Calculations on an O atom (neighbours Ga at 1.87 Å (which has 4 O), Ga at 1.92 Å (4 O), In at 2.33 Å (6 O), In at 2.34 Å (5 O); 2.58 Å from the defect) at an O vacancy (charge +2; the missing O was bonded to 2 In and 2 Ga; nearest metals Ga at 2.2 Å, Ga at 2.3 Å, In at 2.3 Å, In at 2.4 Å and Ga at 3.6 Å) in amorphous In-Ga-O with In:Ga = 3:1 with HSE06 ΔSCF on r²SCAN geometries (remark: not checked against measurements; a learned potential made the glass; without the cell's charged background, about 0.2 eV higher per unit of positive charge) yield a core-level O 1s binding-energy shift (relative to its element's mean in the defect-free film) of 0.95 eV.
Calculations on the S(N)–C(N) complex in cubic BN in No. 216 (ground-state configuration in each charge state) with HSE06 (remark: not checked against measurements) yield a transition level above valence band (+1/0) of 0.56 eV, a pressure coefficient of the transition level's height above the valence band (+1/0) of 0 meV/GPa and a pressure coefficient of the transition level's depth below the conduction band (+1/0) of 4 meV/GPa.
With r2SCAN, we obtain for an O atom (bonded to 2 Ga and 1 Zn; 3.54 Å from the defect) at interstitial H (charge +1; as a hydroxyl; nearest metals Ga at 2.4 Å, Ga at 2.4 Å, Zn at 2.5 Å, Zn at 2.6 Å and Zn at 2.9 Å) in amorphous Ga-Zn-O with Ga:Zn = 1:1 (remark: not checked against measurements; a learned potential made the glass; without the cell's charged background, about 0.2 eV higher per unit of positive charge; with the core hole its sign may differ) an initial-state O 1s binding-energy shift (relative to its element's mean in the defect-free film) of -0.19 eV and an initial-state O 1s binding-energy shift (relative to the same atom without the defect) of 0.10 eV.
Calculations on O on N's site with added H near the interface of pseudomorphic Al0.25Ga0.75N on GaN(0001) (Al₀.₂₅Ga₀.₇₅N/GaN interface 1, gallium-polar (0001) orientation of the GaN, 4.2 Å into the GaN) with r2SCAN (remark: one site in one model; the passivant doesn't stay bonded at the defect; not checked against measurements) yield a passivation reaction energy (negative if exothermic) exchanging atoms with H2 molecules (Fermi level at mid-gap of GaN) of 1.44 eV.
Calculations on the N(O)–Ge(La) complex in hexagonal La₂O₃ (ground-state configuration in each charge state) with r2SCAN (remark: not checked against measurements) yield a lowest principal value of the elastic dipole (positive if it expands the crystal) (charge +2, Fermi level at the valence band top) of -10.8 eV, a middle principal value of the elastic dipole (positive if it expands the crystal) (charge +2, Fermi level at the valence band top) of -3.5 eV and a highest principal value of the elastic dipole (positive if it expands the crystal) (charge +2, Fermi level at the valence band top) of 5.4 eV.
With TASK on r²SCAN geometries, we obtain for α-Ga2O3 (R-3c) with Nb on 6.25% of the Ga sites (2.6×10²¹ cm⁻³) (periodic array of neutral dopants, at the undoped r2SCAN lattice, no spin-orbit coupling) (remark: not checked against measurements) a magnetic moment per dopant of 2 μB, a magnetic moment on Nb of 1.59 μB and a magnetic moment on Nb's neighbors of -0.04 μB.
Calculations on a single F-for-O substitution in an amorphous oxide with cation composition In:Ga:Zn = 2:1:1 (mean value over the sites) with HSE06 (relaxed in HSE06) (remark: a learned potential made the glass; not checked against measurements) yield a Fermi level, counted upwards from the conduction band minimum, at which the ion takes two electrons and parts into a neutral O vacancy and a distant ion (charge +1) of 0.64 eV.
With PBEsol, we obtain for the band of the antisymmetric Hf-O stretch of O bonded to three Hf (mixed with the skeletal bend at Hf bonded to six O; skeletal bend at Hf bonded to seven O; the higher in wavenumber of 2 such; one mode per cell) at the reacting site before the step O-H* + O-HfCl3* → (O)2HfCl2* + HCl (earlier: HfCl4 binds at O-H and loses Cl as HCl; one surface proton had also moved) on hydroxylated monoclinic HfO2(001), with 7.6 bridging OH per nm² (1.1 nm² cell) (remark: not checked against measurements) an infrared intensity (per cell, field normal to the surface) of 99 km/mol.